First-principles data

MgB2C2 (space group Cmce, No. 64) / r2SCAN meta-GGA / calculated E_gap 1.30 eV
Ti6Al2N (titanium aluminum nitride) (space group I4/mmm, No. 139) / r2SCAN meta-GGA / ΔE_f -0.69 eV/atom
SnV2O6 (tin vanadium oxide) (space group P-31m, No. 162) / r2SCAN meta-GGA / maximum local moment m_max 0.77 μ_B / magnetization 0.25 T / magnitude of the spin polarization at the Fermi level 100 % / energy gain of the FM state over the most stable alternative spin configuration 19 meV per magnetic atom
Y2Pd12Ge7 (yttrium palladium germanide) (space group P-3, No. 147) / r2SCAN meta-GGA / magnetic moment 0.00 μB per atom
half-Heusler ScRhTe / HSE06 hybrid DFT / calculated E_gap 1.06 eV
NaLiV2O6 (sodium lithium vanadium oxide) (space group C2/c, No. 15) / HSE06 hybrid DFT / calculated direct band gap 4.75 eV
CsVOF3 (space group Pbam, No. 55) / r2SCAN meta-GGA / maximum local moment m_max 0.72 μ_B / magnetization 0.00 T / energy gain of the FM state over the most stable alternative spin configuration -10 meV per magnetic atom
LuSc(BO3)2 (space group R-3, No. 148) / r2SCAN meta-GGA / magnetic moment 0.00 μB per atom
Mn-Fe-Ga compound Mn3Fe3Ga2 (space group Pmmm, No. 47), (001) surface / r2SCAN meta-GGA / surface energy 1.86 J/m2
perovskite ErMnO3 / r2SCAN meta-GGA / mass density 8.14 g/cm³ / energy above the lowest-energy combination of other phases 18 meV atom⁻¹ [observed: ErMnO3 (hexagonal, P63cm): density = 7.2 g/cm³ (pycnometry)]
Ce-Pt-Bi compound CePtBi (space group F-43m, No. 216) / HSE06 hybrid DFT / calculated E_gap 0.00 eV
Rb2KAlO3 (rubidium potassium aluminum oxide) (space group Cmme, No. 67) / the RPA on the volume (on r²SCAN's orbitals) / volume in the random-phase approximation 18.09 Å³ per atom